formula	system	functional	remark	result
hydroxylated α-quartz SiO2(0001) surface with a geminal silanol density of 9.7 OH/nm²	etch step (*O)2Si(OH)2 + HBr(g) → (*O)2SiBr(OH) + H2O(g) (HBr replacing OH), 1.44 nm² cell	RPBE//r2SCAN+rVV10	not checked against measurements	adsorption energy of the reactant in the initial state, negative when bound 0.10 eV; energy of the separated products relative to the separated reactants 0.59 eV; final-state energy before desorption, relative to the separated reactants 0.72 eV; product desorption energy -0.13 eV
Si(100)-(2×1), with one Br on each dimer atom	etch step (*Si)2(*SiBr)SiBr + HBr(g) → (*Si)2SiBr2 + *SiHBr (HBr breaking the Si-Si dimer bond), 1.18 nm² cell	r2SCAN+rVV10	not checked against measurements	adsorption energy of the reactant in the initial state, negative when bound -0.20 eV; E(product) − E(separated reactants) 0.49 eV
clean (001) surface of anatase TiO2	etch step CF4(g) → CF3 (on 1 O and 1 Ti) + F (on 1 Ti) (CF4 breaking its C-F bond), 1.28 nm² cell	ωB97M-V//r2SCAN+rVV10	not checked against measurements	adsorption energy of the reactant in the initial state, negative when bound -0.25 eV; E(product) − E(separated reactants) -2.62 eV
bare hexagonal La2O3(0001)	reaction Hf(NMe2)4 → Hf(NMe2)3* + NMe2* (dissociative adsorption), 1.20 nm² cell	HSE06-D3(BJ)//r2SCAN+rVV10	not checked against measurements	ΔE_ads before reaction (negative if bound) -3.09 eV; energy of the product relative to the separated reactants -2.13 eV; reaction energy relative to the separated reactants, product at the best site found -2.39 eV